DFT results

theta-CuGa₂ (P4/mmm, #123), Ni_Cu, substitution level 1/8; DFT (LDA) (remark: doubtful: it includes the strain energy of another functional's geometry); substitutional energy: -0.79 eV
Ba2SrMg (P4/mmm), (110) surface, 12.2 Å film; DFT-PBEsol; vacuum work function: 2.57 eV
1T-vanadium(IV) selenide (P-3m1, #164), Ge_Se, substitution level 1/18; PBEsol+DMFT; max. long-lived d moment (PM state): 0.956 μB; maximum instantaneous local moment of a d shell: 2.049 μB
Ra₂SrPtO₆ (Fm-3m, #225), (110) surface, film thickness 9.1 Å; DFT-r2SCAN; density of states within about 0.2 eV of the Fermi energy: 0.986 states/eV per atom
Ti₂In₅ (P4/mbm, #127); DFT-HSE06; density of states within about 0.4 eV of the Fermi energy: 0.495 states/eV per atom
BaRhPd₂Ga₄ (R-3m, #166), (11-20) surface, film thickness 6.4 Å; DFT-PBEsol; density of states within about 0.2 eV of the Fermi energy: 0.558 states/eV per atom
GdAgSi (P-62m, #189); SevenNet-0 (machine-learned potential); shear modulus (VRH average): 32.34 GPa; Young's modulus (Voigt–Reuss–Hill average): 86.19 GPa; C11: 119.5 GPa; C12: 61.56 GPa; C13: 69.24 GPa; C33: 136.4 GPa
Y₂HfGa₂ (P4/mbm, #127), (100) surface, film thickness 18.2 Å; DFT-HSE06; vacuum work function: 3.16 eV
Rh₄Pt₅Zn (P4/mmm, #123), (101) surface, film thickness 5.4 Å; WC; vacuum work function: 5.01 eV
Ti₆PtTe₂ (P-62m, #189), (10-10) surface, film thickness 6.2 Å; DFT-HSE06; calculated band gap: 0.00 eV
ordered Ir₃In₀.₅Al₀.₅ (P4/mmm, #123), Au_Ir (next to 4 In and 8 Ir), substitution level 1/24; r²SCAN-L (remark: doubtful: it includes the strain energy of another functional's geometry); substitutional energy: 0.21 eV
Si₄C (I4₁/amd, #141), (110) surface, film thickness 9.9 Å; DFT-PBEsol; density of states within about 0.2 eV of the Fermi energy: 0.226 states/eV per atom
Mg₄Pd₅Bi (P4/mmm, #123); DFT-r2SCAN; ΔE_f: -0.61 eV per atom
CaSn₂S₅ (Pmmn, #59), sheet, 2 layers thick; HISS; calculated band gap: 2.82 eV
Mg3Y2Si3N8 (Pm), neutral Mg vacancy (site 2 of 2), 32-atom cell, from the pure elements; DFT-HSE06 (remark: doubtful: it includes the strain energy of another functional's geometry); formation enthalpy: 4.98 eV
YCu₄P₂ (P4₂/mnm, #136), neutral Cu_Y, pure-element reservoirs, 28-atom supercell; DFT (LDA) (remark: doubtful: it includes the strain energy of another functional's geometry); formation enthalpy: 4.45 eV